Calculated properties

With PBEsol, we obtain for monoclinic Mg2HgS2Te [Cm] an avg. NN distance at the Mg site (4 neighbors) of 2.571 Å.
With HSE06, we obtain for Cd3Mg3SSe5 [Cm] an avg. NN distance at the Mg site (4 neighbors) of 2.576 Å.